Within r2SCAN, S substituting for Ti at the metastable form of the coincidence interface of C54 TiSi2(001) with N-terminated TiN(111) (most stable site, one solute atom per 1.38 nm², matched at 7:19 surface cells, rotated by 4.2°, TiN strained by -3.1% and -3.6%, with a the shortest axis and c the longest) (remark: an idealized interface, with no sites tried inside the TiN; the clean interface may be only metastable) is found to have a r_min(S–Si) measured from the solute of 2.18 Å, a r_min(S–Ti) measured from the solute of 2.53 Å, a r_min(S–N) measured from the solute of 2.69 Å, a Bader charge on the S solute atom of -1.46 e and a site volume of the S solute from Voronoi tessellation of 15.0 Å3.